DFT results

LDA gives AlInTi4N2 (P-6m2, no. 187) (remark: doubtful: it includes the strain energy of another functional's geometry) a heat of formation of -1.43 eV atom⁻¹.
GGA-PBEsol gives NaLaW2Se8 (I-4) a heat of formation of -0.55 eV atom⁻¹.
GGA-PBEsol gives HgZn2Cd2MgO6 (Cm, no. 8) a heat of formation of -1.30 eV atom⁻¹.
GGA-PBEsol predicts that AlZn2V (P4/mmm, no. 123) has a heat of formation of -0.16 eV atom⁻¹.
GGA-PBE predicts that Nb2CSi (Pmmn, no. 59) has a heat of formation of -0.38 eV atom⁻¹.
GGA-PBEsol gives HgK4P2 (R-3m, no. 166) a heat of formation of -0.37 eV atom⁻¹.
GGA-PBE predicts that Al4Rh6YLa (P6/mmm, no. 191) has a heat of formation of -0.89 eV atom⁻¹.
GGA-PBEsol gives HgBa2O3 (C2/c, no. 15) a heat of formation of -1.93 eV atom⁻¹.
LDA predicts that NiIrSi2 (P4mm, no. 99) has a heat of formation of -0.55 eV atom⁻¹.
r²SCAN gives Sn4Ge2Se3Te3 (P2/m, no. 10) a heat of formation of -0.20 eV atom⁻¹.
PET-MAD-S 1.6+D3(BJ) (machine-learned potential) gives ScSbSe2Te (P2/m, no. 10) a heat of formation of -0.95 eV atom⁻¹.
GGA-PBE gives an ultrathin sheet of SnTaSe4 a heat of formation of -0.54 eV atom⁻¹.